formula; space group; case; theory; remark; result
MoS8Ti3; No. 187; +2.4% uniaxial strain along [11-20]; GFN1-xTB (tight binding); doubtful: the cells may be in different spin or electronic states, so their differences needn't come from the stated change; "density of states N(E) averaged over approximately EF ± 0.4 eV 0.620 states/eV per atom; elastic strain energy 3.517 meV per atom"
O6Sr2TiZr; No. 87; -; GGA-PBE; -; calculated band-gap energy 2.62 eV
ordered Ge1.5Si1.5N4; No. 6; +2% uniaxial strain along [001], other dimensions held; DFT-LDA; -; calculated band-gap energy 2.97 eV
KLaO6Sn2; No. 123; +1% biaxial strain in the (110) plane; GGA-PBE; -; "lattice constant a 4.095 Å; cell parameter along the c axis 8.325 Å; ρ 6.085 g/cm³; mean distance to the closest neighbouring atom 2.214 Å; shortest center-to-vertex distance in the La coordination polyhedron 2.726 Å; distance from lanthanum to the furthest atom in its first coordination sphere 2.920 Å"
VFe2Be; Fm-3m; -; GGA-PBEsol; -; ΔEf -0.29 eV/atom
CoNi3Sn4; No. 10; -; r²SCAN; doubtful: it includes the strain energy of another functional's geometry; ΔEf -0.15 eV/atom
B2N3Sb; No. 38; -; rev-vdW-DF2; doubtful; density of states N(E) averaged over approximately EF ± 0.4 eV 0.104 states/eV per atom
MoS4Sn; No. 187; +2% biaxial strain in the (0001) plane, other dimensions held; DFT-LDA; -; "elastic strain energy 10.98 meV per atom; mean in-plane stress σ∥ (positive = tensile) 4.690 GPa"